Computed values

Crystal, Symmetry, Case, Method, Result
Ni4Pt, I4/m, "(110) surface, ending in Ni over Ni and Pt", r²SCAN, local magnetic moment of the topmost Ni atoms 1.05 μ_B; local magnetic moment of the topmost Pt atoms 0.35 μ_B
LaCoAsN, P4/nmm, "(1 0 1) surface plane, AsN-terminated, with Co beneath", r²SCAN, local magnetic moment of the topmost Co atoms 1.46 μ_B
ScCoSi, Pnma, "(100) surface, ending in Sc over Co", r²SCAN, local magnetic moment of the topmost Co atoms 0.07 μ_B
Ba2NiOsO6 (barium nickel osmium oxide), Fm-3m, "(1 1 0) surface plane, terminated by 2 O, with Ba2NiOsO2 beneath", r²SCAN, local magnetic moment of the topmost Ni atoms 1.54 μ_B; local magnetic moment of the topmost Os atoms 0.53 μ_B